Simulation summary

| Formula | Symmetry | Case | Functional | Remark | Result |
|---|---|---|---|---|---|
| CdTiO2Cl2 | Pmm2 | - | PBE+D3(BJ) | doubtful | hole effective mass (harmonic mean over directions) 1.306 m₀ |
| ZnSiCl6 | R-3, No. 148 | - | GGA-PBE | doubtful | hole effective mass (harmonic mean over directions) 2.188 m₀ |
| ordered CdS0.75Se0.25 | Pm, No. 6 | - | GGA-PBE | - | hole effective mass (harmonic mean over directions) 0.292 m₀ |
| ordered Ge2.5Si0.5N4 | I-4, No. 82 | +2% biaxial strain parallel to (001), zero out-of-plane strain | r²SCAN | doubtful | hole effective mass (harmonic mean over directions) 1.499 m₀; strain-induced change in total energy 12.99 meV per atom |